Calculated properties

## a-InGaZnO4 (cooling rate 3 K/ps), O atom (bonded to 1 In, 1 Ga and 1 Zn; 3.97 Å from the defect) at an O vacancy holding one H (charge -1; as H on metal; the missing O was bonded to 2 In and 1 Zn; nearest metals In at 1.8 Å, In at 1.8 Å, Zn at 2.0 Å, Ga at 3.0 Å and Ga at 3.4 Å)
r2SCAN meta-GGA results
remark: not checked against measurements; a learned potential made the glass; metals trap two of the electrons, and in HSE06 such forms are almost never as stable as charge +1; without the cell's charged background, about 0.2 eV higher per unit of positive charge; with the core hole its sign may differ
initial-state O 1s binding-energy shift (relative to its element's mean in the defect-free film): -0.40 eV
initial-state O 1s binding-energy shift (relative to the same atom without the defect): -0.06 eV